Computed values

When orthorhombic Ta3WAl12 (No. 71) ((001)-plane biaxial strain: +1%) is calculated with r2SCAN, the density of states within about 0.4 eV of the Fermi level is 0.256 states/eV per atom, the energy relative to the unstrained cell is 3.442 meV/atom and the mean in-plane stress, positive in tension is 3.531 GPa. We ran r2SCAN on Ta2CoIrGe2 (Pmc21) (-1.2% biaxial strain in the (100) plane) (remark: doubtful: the average over energy may be far from the value at the Fermi level itself, and can even change the other way) and found that its density of states within about 0.4 eV of the Fermi level is 0.400 states/eV per atom.